DFT results

We ran rev-vdW-DF2 on Ru(cymene)(chd) adsorbed on Ru(0001) precovered with 10.1 H per nm² (1.59 nm² cell, chd: 1,3-cyclohexadiene, cymene: p-cymene) (remark: the search may have missed a lower arrangement of the layer) and found that its net Bader charge on the adsorbate is 0.00 e, its work function change on adsorption is -1.36 eV and its highest harmonic wavenumber of the adsorbate is 3087 cm-1.

We ran r²SCAN+rVV10 on SiCl<sub>4</sub> on α-cristobalite SiO<sub>2</sub> (101) with 4.9 Cl per square nanometre (coverage 0.61 per nm², intact) and found that its net Bader charge on the adsorbate is 0.00 e and its vacuum level shift on adsorption is -0.01 eV.

We ran rev-vdW-DF2 on Mo(PF2)(PF3) adsorbed on Mo(110) (remark: some starts fell apart, so it may be short-lived) and found that its net Bader charge on the adsorbate is -0.99 e, its work function change on adsorption (one adsorbate per 1.12 nm²) is 0.25 eV and its highest harmonic wavenumber of the adsorbate is 785 cm-1.